Computed values

Compound & Case & Method & Result \\
\hline
gaseous VH4 & name: vanadium tetrahydride & ωB97M-V//ωB97X-D3(BJ) & V 3d contribution to the orbital occupied by the extra electron at the optimized anion geometry 99 %; root-mean-square radius of the excess electron's orbital at the optimized anion geometry 0.9 Å \\
gaseous VCl4 & name: vanadium tetrachloride & ωB97M-V//ωB97X-D3(BJ) & V 3d contribution to the orbital occupied by the extra electron at the optimized anion geometry 72 %; Cl 3p contribution to the orbital occupied by the extra electron at the optimized anion geometry 25 %; root-mean-square radius of the excess electron's orbital at the optimized anion geometry 1.4 Å \\
gaseous VO(OH)2 & name: dihydroxooxovanadium & ωB97M-V//ωB97X-D3(BJ) & V 3d contribution to the orbital occupied by the extra electron at the optimized anion geometry 83 %; O 2p contribution to the orbital occupied by the extra electron at the optimized anion geometry 13 %; weight of the relaxed anion's excess-electron orbital outside the span of the occupied free-atom shells 4 %; root-mean-square radius of the excess electron's orbital at the optimized anion geometry 1.1 Å \\
gaseous VCl3(OEt) & name: trichloro(ethoxo)vanadium & ωB97M-V//ωB97X-D3(BJ) & V 3d contribution to the orbital occupied by the extra electron at the optimized anion geometry 72 %; Cl 3p contribution to the orbital occupied by the extra electron at the optimized anion geometry 18 %; O 2p contribution to the orbital occupied by the extra electron at the optimized anion geometry 7 %; weight of the relaxed anion's excess-electron orbital outside the span of the occupied free-atom shells 4 %; root-mean-square radius of the excess electron's orbital at the optimized anion geometry 1.4 Å \\
gaseous VH3 & name: vanadium trihydride & ωB97M-V//ωB97X-D3(BJ) & V 3d contribution to the orbital occupied by the extra electron at the optimized anion geometry 85 %; V 4s contribution to the orbital occupied by the extra electron at the optimized anion geometry 13 %; root-mean-square radius of the excess electron's orbital at the optimized anion geometry 1.2 Å \\
gaseous VOCl2 & name: dichlorooxovanadium & ωB97M-V//ωB97X-D3(BJ) & V 3d contribution to the orbital occupied by the extra electron at the optimized anion geometry 86 %; Cl 3p contribution to the orbital occupied by the extra electron at the optimized anion geometry 12 %; root-mean-square radius of the excess electron's orbital at the optimized anion geometry 1.2 Å \\
gaseous V(NH2)4 & name: tetraamidovanadium & ωB97M-V//ωB97X-D3(BJ) & V 3d contribution to the orbital occupied by the extra electron at the optimized anion geometry 67 %; N 2p contribution to the orbital occupied by the extra electron at the optimized anion geometry 26 %; weight of the relaxed anion's excess-electron orbital outside the span of the occupied free-atom shells 4 %; root-mean-square radius of the excess electron's orbital at the optimized anion geometry 1.4 Å \\
gaseous VCl3(SMe) & name: trichloro(methanethiolato)vanadium & ωB97M-V//ωB97X-D3(BJ) & V 3d contribution to the orbital occupied by the extra electron at the optimized anion geometry 62 %; S 3p contribution to the orbital occupied by the extra electron at the optimized anion geometry 20 %; Cl 3p contribution to the orbital occupied by the extra electron at the optimized anion geometry 15 %; root-mean-square radius of the excess electron's orbital at the optimized anion geometry 1.6 Å \\